DFT results

Calculations on FeAu₅Ag₂ (I4/mmm) with PBEsol yield a heat of formation of 0.04 eV per atom.
Calculations on Ag₄Au₅Mn (P2/m) with HSEsol (remark: not the ground state) yield a net magnetic moment μ of 0.46 μ_B/atom.